Calculated properties

Calculations on orthorhombic VCdTlF6 (space group Imma) with r2SCAN+U yield a ⟨q_Bader⟩(Tl) of 0.92 e, a ⟨q_Bader⟩(Cd) of 1.52 e, a ⟨q_Bader⟩(V) of 2.11 e and a ⟨q_Bader⟩(F) of -0.76 e.

Calculations on hexagonal Y2La3Sb3 (space group P6_3/mcm) with r2SCAN+rVV10 yield a Fermi-level density of states g(EF) in the presence of SOC of 0.74 per eV per atom.

Calculations on EuOBr (space group P4/nmm) with r2SCAN+rVV10 yield an elastic shear modulus of 27.3 GPa, an E-modulus of 66.6 GPa, a ν of 0.22, a density ρ of 6.71 g/cm³, a K of 24.5 GPa and a universal anisotropy index A^U of 3.8. In the lab, it shows a density of 6.67 g/cm³.

Calculations on monoclinic Sc3SiSe (space group P2_1/m) with r²SCAN yield a bulk elastic modulus of 71 GPa.

With r²SCAN, we obtain for orthorhombic PaCoTlS3 (space group Cmcm) a spin polarization P of the electric current of -100 %.

With r²SCAN, we obtain for monoclinic MgBa2O3 (space group C2/c) a hole effective mass perpendicular to the ab plane of 2.1 m_e, a hole effective mass along the b axis of 5.2 m_e and a hole effective mass along the a axis of 6.2 m_e.

Calculations on orthorhombic Zn3Sr (space group Pmmn) with r²SCAN yield a ⟨q_Bader⟩(Sr) of 1.33 e and a ⟨q_Bader⟩(Zn) of -0.44 e.

With r²SCAN, we obtain for orthorhombic Au4AgCu2 (space group Pbam) a reflectance at a wavelength of 450 nm of 50 %, a reflectance at a wavelength of 550 nm of 62 %, a reflectance at a wavelength of 633 nm of 70 % and a reflectance at a wavelength of 650 nm of 72 %.